GeC (space group P3m1), P substituting for C (site 4 of 5), 1 in 15
functional: LDA
remark: doubtful: it includes the strain energy of another functional's geometry
ΔE_sub: 1.60 eV

stannite Cu2ZnGeTe4, vanadium substitutional on Zn, 1 in every 5 substituted
functional: r2SCAN+D3(BJ)
remark: doubtful
ΔE_sub: 0.75 eV

GaB4P4Sb (space group I-4), C substituting for P, 1 in 16
functional: MACE-MPA-0 (machine-learned potential)
ΔE_sub: 1.51 eV

Mg3RhCu2, (110) surface slab, ≈9 Å thick, Mg → In substitution at the outermost Mg sites
functional: r²SCAN
work function Φ: 4.47 eV

Sr4CdInAg8Ga6 (space group #121)
functional: r²SCAN
volume per atom: 22.6 Å^3/atom

In3Ga4AlAs8 (space group Pm)
functional: r²SCAN
E_f: -0.42 eV/atom

CuH3NCl (space group #199), neutral V_Cu, 48-atom supercell
functional: r²SCAN
mean outward displacement of first-shell atoms from the defect site: -0.153 Å
max. displacement of host atoms: 0.250 Å

(1 1 0)-oriented LaRhGe surface (space group #12), 8.2 Å thick film
functional: WC
DOS near EF (about ±0.2 eV): 0.859 states/eV per atom